DFT results

Formula, Space group, System, Method, Result
MgBe2Ta6O11, "P-3m1, #164", temperature: 300, "Boltzmann equation in PET-MAD, on a structure that the potential relaxed and DFT didn't", free path beyond which half of the heat is carried at 300 K by the Boltzmann equation in a learned potential 66.0 nm; lattice thermal conductivity along a at 300 K by the Boltzmann equation in a learned potential 10.03 W/(m K); lattice thermal conductivity along b at 300 K by the Boltzmann equation in a learned potential 10.03 W/(m K)
HgBe4TeSe3, "P3m1, #156", temperature: 300, "Boltzmann equation in PET-MAD, on a structure that the potential relaxed and DFT didn't", free path beyond which half of the heat is carried at 300 K by the Boltzmann equation in a learned potential 44.6 nm; lattice thermal conductivity along a at 300 K by the Boltzmann equation in a learned potential 20.60 W/(m K); lattice thermal conductivity along b at 300 K by the Boltzmann equation in a learned potential 20.60 W/(m K); lattice thermal conductivity along c at 300 K by the Boltzmann equation in a learned potential 3.73 W/(m K)
Bi6TeO12, "R-3, #148", temperature: 300, "Boltzmann equation in PET-MAD, on a structure that the potential relaxed and DFT didn't", free path beyond which half of the heat is carried at 300 K by the Boltzmann equation in a learned potential 21.3 nm
vanadium pentoxide (V2O5), "P2_1/m, #11", temperature: 300, "Boltzmann equation in PET-MAD, on a structure that the potential relaxed and DFT didn't", free path beyond which half of the heat is carried at 300 K by the Boltzmann equation in a learned potential 8.4 nm
ZnIn3SnP5, "C222, #21", temperature: 300, "Boltzmann equation in PET-MAD, on a structure that the potential relaxed and DFT didn't", free path beyond which half of the heat is carried at 300 K by the Boltzmann equation in a learned potential 347.6 nm; lattice thermal conductivity along a at 300 K by the Boltzmann equation in a learned potential 25.88 W/(m K); lattice thermal conductivity along b at 300 K by the Boltzmann equation in a learned potential 31.05 W/(m K); lattice thermal conductivity along c at 300 K by the Boltzmann equation in a learned potential 30.47 W/(m K)